| formula | space group | case | theory | remark | result |
|---|---|---|---|---|---|
| Ga₅RuY | P4/mmm | Fe_Ru, substitution level 1/4 | DFT (r2SCAN) | - | density of states within about 0.4 eV of the Fermi energy 0.347 states/eV per atom |
| Zn₄HgS₂Te₃ | R3m | - | hybrid DFT (HSE06) | - | theoretical widest gap in the density of states around E_F 0.275 eV; theoretical gap between the highest occupied and lowest unoccupied levels 0.275 eV |
| Ag₇Ni | Fm3̄m | Cd_Ag (next to 12 Ag), substitution level 1/28 | vdW-DF3-opt2 | - | density of states within about 0.4 eV of the Fermi energy 0.376 states/eV per atom |
| WNb₂S₅Se | Cm | two-dimensional structure, thickness of 2 layers | rVV10 | - | cleaving energy 0.48 J m⁻² |
| VMoSi2Ge2 | Aem2 | - | DFT (LDA) | - | cell volume per atom 13.5 Å^3/atom |
| Ga2TeSe | C2/m | sheet, 2 layers | r²SCAN+rVV10 | - | EA 3.95 eV |
| ScSCl | Pmmn | two-dimensional structure, thickness of 3 layers | DFT (LDA) | - | EA 4.99 eV |
| PbCdSnTe3 | Imm2 | (010) surface, 12.6 Å film | BEEF-vdW | - | EA 4.37 eV |
| Ge₇Si₇C₂ | P1 | B_C (next to 4 Si), substitution level 1/4 | BEEF-vdW | doubtful: it includes the strain energy of another functional's geometry | substitution energy E_sub -1.10 eV |
| Ti₂Se | C2/m | (110) surface plane, 9.8 Å thick film | DFT (r2SCAN) | - | theoretical bandgap 0.00 eV |
| Al₅AsSe₄ | Immm | - | DFT (r2SCAN) | - | density of states within about 0.4 eV of the Fermi energy 0.319 states/eV per atom; Hill-averaged shear modulus G_H 37.24 GPa; VRH-averaged elastic modulus E 95.30 GPa; Poisson's ratio from the Hill-averaged bulk and shear moduli 0.280; longitudinal sound velocity v_l (polycrystalline) 5.228 km/s; speed of sound (shear waves, polycrystal) 2.892 km/s |
| Ga₉Ag₃Sr | P1̄ | neutral Vac_Ga (5-fold site), 26-site supercell | hybrid DFT (HSE06) | doubtful: a label or description may not fit the structure that was computed | density of states within about 0.4 eV of the Fermi energy 0.278 states/eV per atom |
| Ni₉PtMn₂ | Cmmm | neutral Vac_Ni (site 4 of 4), 24-site supercell | hybrid DFT (HSE06) | - | total magnetization of the cell 29.14 μ_B; maximum atom-resolved spin moment 3.950 μ_B |
| Au₄Pd₂Ti | C2/m | (100) surface plane, 4.5 Å thick film | mBEEF | - | density of states within about 0.2 eV of the Fermi energy 0.612 states/eV per atom |
| Ga₆Mg₂Ba | Immm | (100) surface plane, 6.5 Å thick film | DFT (r2SCAN) | - | density of states within about 0.2 eV of the Fermi energy 0.492 states/eV per atom |
| CsB3H3 | Fm-3m | neutral Cs vacancy, 28-atom cell, from the pure elements | DFT (r2SCAN) | - | formation energy E_f 4.50 eV |
| Pt₃Ba₂ | Cmce | (110) surface plane, 7.3 Å thick film | BEEF-vdW | - | work function Φ 3.18 eV |
| Fe₆Si | R3̄m | Ru_Fe (next to 8 Fe), substitution level 1/24 | r²SCAN+rVV10 | doubtful: it includes the strain energy of another functional's geometry | substitution energy E_sub 0.41 eV |
| CuCo₂Ti₃ | P3̄m1 | (101̄0) surface plane, 10.9 Å thick film | DFT (r2SCAN) | doubtful | net magnetization 0.15 μB per atom |
| InAgCu6Ni4Sn4 | C2/m | - | PET-OMat-S (machine-learned potential) | - | cell volume per atom 15.3 Å^3/atom |
| In2Se2S3 | C2/m | - | HSE06+D3(BJ) | doubtful: it includes the strain energy of another functional's geometry | mixing enthalpy with respect to C2/m In₂Se₅ and C2/m In₂S₅ -3.266 meV atom⁻¹ |
| HfSc₆MgO₁₂ | C2 | neutral Hf_Sc (site 2 of 4), 40-site supercell | DFT (r2SCAN) | - | theoretical widest gap in the density of states around E_F 3.394 eV; theoretical gap between the highest occupied and lowest unoccupied levels 0.695 eV |
| Hf₃Te₂ | I4/mmm | B_Te, 10% B substitution | hybrid DFT (HSE06) | - | density of states within about 0.4 eV of the Fermi energy 0.368 states/eV per atom |
| cinnabar HgTe | - | Ca_Hg, substitution level 1/12 | hybrid DFT (HSE06) | doubtful: it includes the strain energy of another functional's geometry | substitution energy E_sub -2.59 eV |